Calculated properties

Formula, Symmetry, Case, Functional, Remark, Result
ordered Cd0.25Zn0.75Te, I-42m, -, GGA-PBEsol, -, density 5.781 g/cm^3; mean nearest-neighbour (NN) spacing 2.650 Å; unit cell dimension a 6.177 Å; unit cell dimension c 12.33 Å; average distance from the Cd site to its 4 nearest neighbors 2.793 Å
Al2Zr6PN, C2/m, -, r²SCAN, -, density 5.636 g/cm^3; mean nearest-neighbour (NN) spacing 2.461 Å; unit cell dimension a 11.67 Å; lattice parameter b 3.507 Å; unit cell dimension c 9.306 Å; angle between the a and c axes of the conventional cell 91.10 degrees
Pt2TaSnSe8, P2/m, -, rVV10, -, calculated band gap 0.00 eV
Ti3Mo, Cmcm, -, v2-sregTM, "doubtful: the average over energy may be far from the value at the Fermi level itself, and can even change the other way", density of states within about 0.2 eV of the Fermi energy 1.409 states/eV per atom
ordered CdBe2Se1.5Te1.5, P3m1, -, M06-SX, -, calculated band gap 1.45 eV
InPt2La2, P4/mbm, -, r²SCAN, -, elastic tensor component C44 38.46 GPa; Poisson's ratio (Voigt–Reuss–Hill average) 0.343; longitudinal sound speed in the polycrystalline material 3.514 km s⁻¹; S-wave velocity of the polycrystalline material 1.719 km s⁻¹; Debye temperature from elastic constants 197.1 K
TaMnGe, P-62m, -, mBEEF, -, magnetic moment 0.92 μB/atom
Al3AgNiPtZr3, P-62m, -, r2SCAN-L, doubtful: it includes the strain energy of another functional's geometry, E_f -0.65 eV/atom
Sn3Gd, P4/mmm, -0.5% uniaxial strain along [110], HSE06, -, density of states within about 0.4 eV of the Fermi energy 0.408 states/eV per atom; highest spin magnetic moment among all atomic sites 7.192 Bohr magnetons
C8H10P2, P2_1/c, -, HSE06+D3(BJ), doubtful, mh* (harmonic average over directions) 3.409 m₀
ordered Rb1.5K0.5ZnPb, Pm, -, HSE06, -, calculated minimum direct band gap 0.721 eV
OsMnBaO6, P312, -, r²SCAN, -, highest spin magnetic moment among all atomic sites 2.848 Bohr magnetons